Calculated properties

Q: What does DFT-r2SCAN give for a tungsten atom occupying a gallium lattice site in β-gallium(III) oxide (space group C2/m) (Wyckoff position 4i, 6-fold coordinated by O, average bond length 2.00 Å)?
A: The shortest W–O separation, defect charge +3 is 1.85 Å, the W dopant offset from the lattice site at q = +3 is 0.05 Å, the shortest W–O separation, defect charge +2 is 1.91 Å, the W dopant offset from the lattice site at q = +2 is 0.03 Å, the shortest W–O separation, defect charge +1 is 1.98 Å and the W dopant offset from the lattice site at q = +1 is 0.03 Å.

Q: What does DFT-r2SCAN give for interstitial tungsten in hafnon (hafnium silicate)?
A: The shortest W–O separation, defect charge +6 is 1.77 Å, the shortest W–O separation, defect charge +5 is 1.77 Å, the shortest W–O separation, defect charge +3 is 2.03 Å, the shortest W–O separation, defect charge +2 is 2.09 Å, the shortest W–O separation, defect charge +1 is 2.16 Å and the shortest W–O separation, defect charge 0 is 2.18 Å.

Task: estimate the DD-RSH-CAM result for interstitial tungsten in tetragonal perovskite PTO (remark: the guest may have taken a host atom's site; this charge state isn't settled).
Answer: shortest W–O separation, defect charge +6 1.74 Å, shortest W–O separation, defect charge +5 1.74 Å and shortest W–O separation, defect charge +3 1.72 Å

Q: What does DFT-HSE06 give for W on Hf's site in HfZrO4 (space group Cmmm)?
A: The shortest W–O separation, defect charge +2 is 1.91 Å, the W dopant offset from the lattice site at q = +2 is 0.01 Å, the shortest W–O separation, defect charge +1 is 1.93 Å, the W dopant offset from the lattice site at q = +1 is 0.00 Å, the shortest W–O separation, defect charge 0 is 2.03 Å and the W dopant offset from the lattice site at q = 0 is 0.00 Å.

Q: What does DD-RSH-CAM give for a tungsten atom occupying a lithium lattice site in ferroelectric lithium niobate?
A: The shortest W–O separation, defect charge +5 is 1.82 Å, the W dopant offset from the lattice site at q = +5 is 0.12 Å, the shortest W–O separation, defect charge +4 is 1.82 Å, the W dopant offset from the lattice site at q = +4 is 0.14 Å, the shortest W–O separation, defect charge +3 is 1.95 Å and the W dopant offset from the lattice site at q = +3 is 0.16 Å.